First-principles data

According to DFT-r2SCAN, BaSn2O5 (Pbam) has a bulk modulus of 120 GPa.

According to DFT-r2SCAN, Mn3GeC (I4/mcm, #140) has a bulk modulus of 142 GPa.